Computed values

DFT-r2SCAN predicts that MgPtAg2 [P4/mmm] has a Pt 5d partial density of states at the Fermi level per eV per Pt atom of 0.16 and an Ag 4d partial density of states at the Fermi level per eV per Ag atom of 0.043.
DFT-r2SCAN gives V2GeN [P63/mmc] a plasma frequency ω_p of 3.44 eV, an rms electron group velocity at E_F of 3.74 ×10⁵ m/s, a λ × ρ_0 of 17.0 ×10⁻¹⁶ Ω m², a plasma frequency along the direction where it is lowest of 2.79 eV, a largest principal plasma frequency of 3.72 eV and a figure of merit ρλ along the optimal transport axis of 13.9 ×10⁻¹⁶ Ω m².